CdHg₃S₂Te₂ (#160), (112̄0) surface plane, thickness t = 6.6 Å by MACE-MPA-0+D3(BJ) (machine-learned potential) => surface energy 0.28 J m-2
USeO₅ (#11), N substituting for O (N_O) (site 1 of 3), sublattice concentration 1/20 by rVV10 => net spin magnetisation per cell 1 Bohr magnetons, max. atomic spin moment ms 0.553 Bohr magnetons
InGaAs₂ (#121), neutral As antisite on the Ga site (As_Ga) (site 1 of 2), periodic cell with 32 atoms by r2SCAN => mean radial shift ⟨Δr⟩ of the defect's first neighbours (negative if inward) 0.129 angstrom, max. displacement of host atoms 0.149 angstrom
La₂CdAs₄ (#115) by PET-MAD-S 1.6 (machine-learned potential) => average volume per atom 25.3 Å3/atom